First-principles data

ordered Mg0.5Zn0.5Pd in P4/mmm / PET-OMat-S (machine-learned potential) / incompressibility: 116 GPa
Zn3Ru6V2Nb in Immm / PBEsol / incompressibility: 249 GPa
Ta3SiGe5 in C2 / PBEsol / incompressibility: 171 GPa
YLaSi2 in Amm2 / r2SCAN / incompressibility: 77 GPa
ordered Sr0.2Ca0.8O in C2/m / SevenNet-0 (machine-learned potential) / incompressibility: 96 GPa
Ga5N3SeS2 in Pmm2 / PET-OMAD-S (machine-learned potential) / incompressibility: 98 GPa
In10N2As5PSb2 in Pm / PET-OMAD-S (machine-learned potential) / incompressibility: 57 GPa
Co3Y2Ge in P6_3/mmc / PET-OMat-S (machine-learned potential) / incompressibility: 115 GPa
Sn2Ga3CoSc3 in P-62m / MACE-MPA-0 (machine-learned potential) / incompressibility: 76 GPa
RuV4Nb in Amm2 / PET-OMAD-S (machine-learned potential) / incompressibility: 193 GPa
LaYBi in I4/mmm / SevenNet-0 (machine-learned potential) / incompressibility: 53 GPa
ZrAgAl in Cmcm / PET-OMAD-S (machine-learned potential) / incompressibility: 108 GPa
Pd2Ca3 in P4/mbm / MACE-MPA-0 (machine-learned potential) / incompressibility: 43 GPa
VNbZrCaO8 in I-4m2 / r2SCAN / incompressibility: 148 GPa
RuPdSrGe2 in I-4m2 / PBEsol / incompressibility: 95 GPa
Al3InAsSb3 in Cm / PET-OMAD-S (machine-learned potential) / incompressibility: 51 GPa